First-principles data

HSE06 gives the (0 1 0) orthorhombic As1 In4 P3 surface in Amm2 (terminated by In2P2 over In2AsP, from the bulk band edges) an ionization potential (IP) of 5.45 eV.
r²SCAN gives the (01-15) rhombohedral Ba3 O8 Ta2 surface in R-3m (terminated by O over 2 O, from the bulk band edges) an ionization potential (IP) of 6.53 eV.
r²SCAN predicts that the (10-10) hexagonal Ca2 I1 N1 surface in P63/mmc (terminated by I (out of Ca2I) over 2 Ca (out of Ca2I) and 2 N, from the bulk band edges) has an ionization potential (IP) of 5.54 eV.
r2SCAN+rVV10 predicts that the (10-11) trigonal CaCl2·6H2O surface in P321 (terminated by H over H, O and H, from the bulk band edges) has an ionization potential (IP) of 7.01 eV.